Computed values

r²SCAN+rVV10 gives TiB$_2$(0001) on top of CaCO$_3$(0001) a minimum atom–atom distance between film and substrate of 1.96 Å and an interface dipole potential of 4.56 eV.
r²SCAN+rVV10 with HSE06 band edges predicts that a LiBr(100)/tetragonal ZrO$_2$(100) stack has a VBO (LiBr − ZrO$_2$) of 0.22 eV and a CBO (LiBr − ZrO$_2$) of 0.66 eV.
r²SCAN+rVV10 with HSE06 band edges predicts that Pm-3m BaMoO3(111) on R-3 CaSnO3(0001) (remark: this method failed a lab check: a barrier's change between two metals on one substrate) has an n-SBH of -0.13 eV and a p-SBH of 4.93 eV.
HSE06 gives antimony occupying the germanium site at the interface of GeO$_2$ grown on (111)-oriented germanium (1.79×10¹⁴ per cm²) (remark: another sort of site lies lower; an idealized interface; this method failed its lab check) an interface segregation energy E$_{seg}$ with respect to bulk Ge of -0.08 eV.
HSE06 with r²SCAN's spin-orbit shift gives a bilayer with SnS on top of In2Se3-oct (remark: unreliable, as it has next to no gap) a computed band gap E$_g$ of In$_2$Se$_3$-oct of 1.504 eV and a computed band gap E$_g$ of SnS of 2.126 eV.
r²SCAN+rVV10 predicts that Rh$_2$P(111) on top of PtSe$_2$(0001) has an ideal work of separation (W$_{sep}$) of 1.60 J m⁻², a minimum atom–atom distance between film and substrate of 2.43 Å and a work function of Rh$_2$P minus that of PtSe$_2$ of -0.31 eV.
r²SCAN with HSE06 band edges gives the a-ZrO$_2$/crystalline Mo$_3$AlN$_4$ interface, with 7 O/nm² at the interface (remark: a learned potential made the glass; doubtful) a p-SBH of 2.887 eV.
r²SCAN+rVV10 with HSE06 band edges predicts that CoSb$_3$(110) with an Ag$_3$Sn(001) overlayer (remark: this method failed a lab check: a barrier's change between two metals on one substrate) has an n-SBH of 0.71 eV and a p-SBH of 0.08 eV.
r²SCAN+rVV10 predicts that P4/nmm WO3(001) on Fd-3m Y2Ti2O7(100) has an ideal work of separation (W$_{sep}$) of 0.90 J m⁻², a minimum atom–atom distance between film and substrate of 2.02 Å and an interface dipole potential of 0.77 eV.
r²SCAN+rVV10 gives Mo(110) on top of Co$_2$MnSi(110) an ideal work of separation (W$_{sep}$) of 5.00 J m⁻², a minimum atom–atom distance between film and substrate of 2.50 Å and a work function of Mo minus that of Co$_2$MnSi of -0.21 eV.
HSE06 predicts that Cd in place of Al, Ga or In at the interface of In0.5Al0.5As on In0.5Ga0.5As(001) (1.44×10¹⁴ per cm²) has a dopant energy on the Ga sublattice deep inside In$_{0.5}$Ga$_{0.5}$As, relative to the primary interface site of -0.02 eV, a site energy w.r.t. the main interface site (substituting for Ga, 4th In$_{0.5}$Ga$_{0.5}$As atomic layer) of 0.00 eV, an energy at the Ga site in the second atomic layer of In$_{0.5}$Ga$_{0.5}$As relative to the main interface site of 0.01 eV and a dopant energy on the Al sublattice deep inside In$_{0.5}$Al$_{0.5}$As, relative to the primary interface site of 0.11 eV.
r²SCAN+rVV10 predicts that AuSn(0001) on top of RbO(011) has a minimum atom–atom distance between film and substrate of 2.17 Å and an interface dipole potential of 2.56 eV.
r²SCAN+rVV10 with HSE06 band edges predicts that a HfO$_2$(011) (Pbca)/CuAlS$_2$(101) stack has a VBO (HfO$_2$ − CuAlS$_2$) of -3.44 eV and a CBO (HfO$_2$ − CuAlS$_2$) of -0.56 eV.
r2SCAN gives the interface between Au$_5$Sn and AlGaN$_2$(0001) an interfacial energy σ of 0.79 J m⁻².
a dielectric-dependent hybrid + SOC gives the β-AlGa$_{0.75}$In$_{0.25}$O$_3$/β-Al$_{0.75}$In$_{0.5}$Ga$_{0.75}$O$_3$ heterojunction (substrate: β-Ga$_2$O$_3$(010)) (remark: this method failed a lab check: barrier for holes) a VBO (β-AlGa0.75In0.25O3 − β-Al0.75In0.5Ga0.75O3) of -0.112 eV.
r²SCAN+rVV10 with HSE06 band edges predicts that Pnma NiSi(001) on Pnma MoO3(100) (remark: this method failed a lab check: a barrier's change between two metals on one substrate) has an n-SBH of 0.27 eV and a p-SBH of 2.93 eV.
r²SCAN with HSE06 band edges predicts that CaSi on Si(001), with segregated Li (remark: this method failed its lab check) has an n-SBH of 0.58 eV and a p-SBH of 0.54 eV.
r2SCAN predicts that the interface between ScAl$_3$ and ZnS(110) has an interfacial energy σ of -0.25 J m⁻².
HSE06 + SOC gives the Ga0.0625Al0.9375Sb/GaSb heterojunction (substrate: Ga0.0625Al0.9375Sb(001)) a CBO (GaSb − Ga0.0625Al0.9375Sb) of -0.546 eV, a VBO (Ga0.0625Al0.9375Sb − GaSb) of -0.481 eV, a computed band gap E$_g$ of Ga0.0625Al0.9375Sb of 1.503 eV and a computed band gap E$_g$ of GaSb of 0.477 eV.
r2SCAN gives the a-HfO$_2$/largely disordered HfLu interface (remark: a learned potential made the glass) a vacuum work function of the electrode cleaved from the insulator of 3.369 eV and a W$_{sep}$ (unrelaxed) of 4.426 J m⁻².
r²SCAN+rVV10 predicts that Pmmn Cu3Ge(001) on R-3m KNdS2(0001) (remark: this method failed a lab check: work of separation) has an ideal work of separation (W$_{sep}$) of 0.33 J m⁻².
r²SCAN+rVV10 with HSE06 band edges gives Cu(111) on top of BaO-terminated BaTiO$_3$(001) an n-SBH of 2.43 eV.
r²SCAN+rVV10 gives BaHfN$_2$(001) on top of RuSe$_2$(100) an ideal work of separation (W$_{sep}$) of 0.64 J m⁻², a minimum atom–atom distance between film and substrate of 3.28 Å and an interface dipole potential of -2.08 eV.
r²SCAN+rVV10 with HSE06 band edges gives a NaTmS$_2$(0001)/In$_6$S$_7$(101) stack (remark: 4f levels left out) a VBO (NaTmS$_2$ − In$_6$S$_7$) of -0.61 eV and a CBO (NaTmS$_2$ − In$_6$S$_7$) of 1.85 eV.